DFT results

compound  space group  system  functional  remark  r2SCAN+U energy of the highest occupied 4f state [eV]  lowest empty 4f level in r2SCAN+U [eV]
tetragonal holmium protactinium oxide HoPaO4  I4_1/amd  U: 5, valence: 3, element: Ho  r2SCAN+U, with Ho³⁺ and U = 5 eV  with that U on Ho alone  -2.4  5.5
monoclinic gadolinium tungsten oxide Gd2W4O15  P2_1/c  U: 5, valence: 3  r2SCAN+U, with Gd³⁺ and U = 5 eV  -  -4.2  7.3